Lu2Pd2Pb (No. 127) | r2SCAN+rVV10 | net magnetic moment 0.00 μB/atom
Mg2Pd (No. 139) | r²SCAN | net magnetic moment 0.00 μB/atom
AgScS2 (No. 227) | r²SCAN | net magnetic moment 0.00 μB/atom
Ag3O2 (No. 71) | PBEsol | net magnetic moment 0.00 μB/atom
Fr3BP2 (No. 14) | r2SCAN+rVV10 | net magnetic moment 0.00 μB/atom
NaPtB (No. 187) | r²SCAN | net magnetic moment 0.00 μB/atom
Zn2PdO3 (P42/mmc) | r²SCAN | net magnetic moment 0.00 μB/atom
YSeS (P4/nmm) | PBE | net magnetic moment 0.00 μB/atom
Sr5Si3 (I4/mcm) | r²SCAN | net magnetic moment 0.00 μB/atom
NH4La(SO4)2 (No. 11) | r²SCAN | net magnetic moment 0.00 μB/atom
Th3B2C3 (No. 10) | r2SCAN+rVV10 | net magnetic moment 0.00 μB/atom
Na2LiSbSe3 (P213) | r²SCAN | net magnetic moment 0.00 μB/atom
Pb3O(BO3)F (No. 57) | r2SCAN+rVV10 | net magnetic moment 0.00 μB/atom
TmRh4B4 (P42/nmc) | r²SCAN (remark: 4f moments left out) | net magnetic moment 0.00 μB/atom
V2O5 (No. 33) | r²SCAN | net magnetic moment 0.00 μB/atom
KCl3·2H2O (P-1) | r²SCAN | net magnetic moment 0.00 μB/atom